Simulation summary

crystal & space group & case & method & remark & result \\
\hline
CaZn2GaAl & I-4m2 & In substituting for Zn, 1 in 10 & optB88-vdW & doubtful: it includes the strain energy of another functional's geometry & energy of substitution 0.30 eV \\
In$_{2}$Al$_{3}$As$_{3}$Sb$_{2}$ & Imm2, orthorhombic & - & HSE06 & - & computed max. energy gap near E$_{F}$ 1.017 eV; computed energy gap between occupied and unoccupied states 1.017 eV \\
Pd2Au2Cu & C2/m & (110) surface, 14.1 Å film & PBEsol & - & N(E) within ~0.2 eV of E$_{F}$ 0.545 states/eV per atom \\
PbSnO3 & R-3c & (11-20) surface, 8.7 Å film & HSE06 & - & surface energy 1.08 J/m^2 \\
Si$_{5}$C & P2/m, monoclinic & neutral Si monovacancy (V$_{Si}$) (site 1 of 5), supercell of 24 atoms & HSE06 & - & N(E) within ~0.4 eV of E$_{F}$ 0.078 states/eV per atom \\
magnesium yttrium copper germanide (Mg$_{3}$Y$_{3}$CuGe$_{2}$) & P$\bar{6}$2m, hexagonal & neutral H interstitial (H$_{i}$), 27-atom host supercell, chemical potentials taken from the elemental phases & r²SCAN+D3(BJ)-ATM & - & E$_{form}$ -0.30 eV \\
radium strontium cadmium antimonide (RaSrCdSb$_{2}$) & Cmc2$_{1}$, orthorhombic & - & PBEsol & - & computed max. energy gap near E$_{F}$ 0.410 eV; computed energy gap between occupied and unoccupied states 0.410 eV \\
V12Ge3As & Fm-3 & - & r2SCAN & - & cell volume per atom 13.3 Å³ per atom \\
(100) beta-LaS$_{2}$ surface & - & slab thickness = 8.0 Å & HISS & - & ionization potential 6.83 eV \\
CsCl-type PdAl & - & Pt atom occupying an Al lattice site (Pt$_{Al}$), sublattice concentration 1/16 & optB88-vdW & doubtful: it includes the strain energy of another functional's geometry & energy of substitution 0.38 eV \\
Ga-Sn-Bi compound GaSnBi & I4mm, tetragonal & (100) surface, slab thickness = 12.0 Å & PBEsol & - & E$_{vac}$ − E$_{F}$ 4.04 eV \\
PbSnSTe & P21/m & - & TM & - & computed E$_{gap}$ 0.50 eV \\